Computed values

## delta-hafnium mononitride(001) slab, 11.3 Å thick
DFT-PBE results
N(E) within ~0.2 eV of E_F: 0.322 states/eV per atom

## HfSeTe (space group P3m1, No. 156)
PW91 results
N(E) within ~0.2 eV of E_F: 0.215 states/eV per atom
average band velocity magnitude at E_F: 4.153 10⁵ m/s

## Al2Mg, thin (11-20)-oriented layer, thickness ≈ 7 Å, indexed as {110} in the underlying cubic cell, Sn substituted for the outermost Al
DFT-PBE results
remark: doubtful
N(E) within ~0.2 eV of E_F: 0.542 states/eV per atom

## rock-salt zirconium monocarbide(001) slab, 11.7 Å thick
DFT-PBEsol results
N(E) within ~0.2 eV of E_F: 0.182 states/eV per atom

## Ce2NAs (space group R-3m), (11-20) surface, 3.8 Å film
DFT-PBEsol results
remark: doubtful
N(E) within ~0.2 eV of E_F: 4.484 states/eV per atom

## D022 NbPd3 (space group I4/mmm), (100) surface, 5.8 Å film
DFT-PBEsol results
N(E) within ~0.2 eV of E_F: 0.935 states/eV per atom

## alpha-molybdenum digermanide(010) slab, 5.2 Å thick
DFT-PBE results
N(E) within ~0.2 eV of E_F: 0.522 states/eV per atom

## RuC2 (space group Pmmn), (100) surface, 3.8 Å film
DFT-PBEsol results
N(E) within ~0.2 eV of E_F: 0.868 states/eV per atom

## NiPdGe2(100) slab (space group Pmn21, No. 31), 7.0 Å thick
DFT-PBE results
N(E) within ~0.2 eV of E_F: 0.464 states/eV per atom

## pyrite-type nickel disulphide(001) slab, 11.0 Å thick
DFT-r2SCAN results
N(E) within ~0.2 eV of E_F: 0.645 states/eV per atom

## MgPb2 (space group P-6m2)
DFT (LDA) results
N(E) within ~0.2 eV of E_F: 0.486 states/eV per atom

## ZrSe3 (zirconium triselenide) (space group P21/m, No. 11), 2D sheet, 2-layer slab
PBE+D3(BJ) results
remark: doubtful
N(E) within ~0.2 eV of E_F: 0.101 states/eV per atom

## RuPt (space group P-6m2), (11-20) surface, 8.2 Å film
DFT-PBEsol results
N(E) within ~0.2 eV of E_F: 1.416 states/eV per atom

## ScTaC2 (space group R-3m)
DFT (LDA) results
N(E) within ~0.2 eV of E_F: 0.151 states/eV per atom
average band velocity magnitude at E_F: 5.779 10⁵ m/s

## Sn2Ni3Sb2(001) slab (space group C2/m, No. 12), 10.2 Å thick
DFT-PBE results
N(E) within ~0.2 eV of E_F: 0.475 states/eV per atom

## Ni2Co3 (space group C2/m, No. 12)
DFT-PBEsol results
N(E) within ~0.2 eV of E_F: 0.951 states/eV per atom
spin polarization around the Fermi energy: -67.75 %
maximum spin magnetic moment on a single atom: 1.738 μ_B

## ZrGa2-type Al2Ti(010) slab, 17.9 Å thick
DFT (LDA) results
N(E) within ~0.2 eV of E_F: 0.447 states/eV per atom

## CSi7 (space group Cm, No. 8)
DFT-PBEsol results
N(E) within ~0.2 eV of E_F: 0.070 states/eV per atom

## Al4CuPt(100) slab (space group I422, No. 97), 6.1 Å thick
DFT-PBE results
N(E) within ~0.2 eV of E_F: 0.448 states/eV per atom

## Heusler MnRh2Sn (space group Fm-3m), (110) surface, 6.6 Å film
DFT-r2SCAN results
N(E) within ~0.2 eV of E_F: 0.509 states/eV per atom
spin polarization around the Fermi energy: -8.59 %
maximum spin magnetic moment on a single atom: 4.188 μ_B

## Ni2SiGe(110) slab (space group Pmc21, No. 26), 8.7 Å thick
DFT-PBEsol results
N(E) within ~0.2 eV of E_F: 0.374 states/eV per atom

## Ni2Pt2Co (space group Imm2, No. 44)
PW91 results
N(E) within ~0.2 eV of E_F: 1.320 states/eV per atom
spin polarization around the Fermi energy: -61.90 %
maximum spin magnetic moment on a single atom: 1.819 μ_B

## L12 In3Y
DFT-PBEsol results
N(E) within ~0.2 eV of E_F: 0.477 states/eV per atom

## MoWN2 (space group P3m1, No. 156)
DFT-PBE results
N(E) within ~0.2 eV of E_F: 0.638 states/eV per atom
average band velocity magnitude at E_F: 3.767 10⁵ m/s

## Co2NiCu2 (space group Immm), (001) surface, 18.6 Å film
DFT-PBEsol results
N(E) within ~0.2 eV of E_F: 1.142 states/eV per atom
spin polarization around the Fermi energy: -65.93 %
maximum spin magnetic moment on a single atom: 1.857 μ_B

## AlRhTh(10-10) slab (space group P-62m, No. 189), 18.4 Å thick
DFT (LDA) results
N(E) within ~0.2 eV of E_F: 0.719 states/eV per atom

## Ta2AsP(11-20) slab (space group P-6m2, No. 187), 5.0 Å thick
r²SCAN+SOC results
N(E) within ~0.2 eV of E_F: 0.491 states/eV per atom

## FeAl (iron monoaluminide) (space group Pm-3m, No. 221), (110) face, 8.2 Å thick
DFT-PBEsol results
N(E) within ~0.2 eV of E_F: 0.996 states/eV per atom
spin polarization around the Fermi energy: -58.41 %
maximum spin magnetic moment on a single atom: 2.088 μ_B

## AlB2 (space group P6/mmm), (11-20) surface, 4.5 Å film
DFT-PBEsol results
N(E) within ~0.2 eV of E_F: 0.320 states/eV per atom

## VScC2(10-10) slab (space group R-3m, No. 166), 3.5 Å thick
DFT-PBE results
N(E) within ~0.2 eV of E_F: 0.681 states/eV per atom

## Cu3Co2(001) slab (space group Immm, No. 71), 6.3 Å thick
DFT-PBEsol results
N(E) within ~0.2 eV of E_F: 1.421 states/eV per atom
spin polarization around the Fermi energy: -77.51 %
maximum spin magnetic moment on a single atom: 1.763 μ_B

## AlHf, thin (11-20)-oriented layer, thickness ~8 Å, Mg replacing the outermost Al atoms
DFT-r2SCAN results
remark: doubtful
N(E) within ~0.2 eV of E_F: 0.872 states/eV per atom